Calculated properties

diffusion of the Al self-interstitial along the coincidence interface of CoAl(110) with Si-terminated 3C-SiC(111), matched at 8:11 surface cells, rotated by 12.4°, SiC strained by 3.1% and -3.3%
functional: DFT-PBEsol
remark: the same calculation in r2SCAN missed its lab check; an idealized interface; metastable, as the host can rebuild around the defect; not relaxed in its magnetic state; the defect's lowest form includes an antisite, and might come apart; the interface was relaxed in a higher electronic state
segregation energy relative to the same defect in bulk CoAl (negative = favourable): -5.00 eV